We ran HISS on C on Hf's site near the interface of monoclinic HfO2(001) on amorphous SiO2 (0.4 Å into monoclinic HfO₂ from interface 2, site bonded to 7 O) (remark: one site in one model; shallow levels aren't counted; includes a wider rearrangement of the stack; its depth differs with its charge) and found that its lowest-formation-energy charge state at the VBM of monoclinic HfO₂ is 2 e and its thermodynamically stable charge q with EF at EC of monoclinic HfO₂ is -2 e.